Calculated properties

Compound & Case & Theory & Remark & E$_{a}$,app (from the gas-phase reactant) [eV] \\
\hline
CH$_{3}$CH$_{2}$OH* → CH$_{3}$CH$_{2}$O* + H* on Ru(0001) at a precoverage of 1.3 COD per nm² & 1.59 nm² cell, cod: 1,5-cyclooctadiene & rev-vdW-DF2 & this method missed its lab check on clean surfaces' barriers; any barrier to entering the layer is left out & -0.13 \\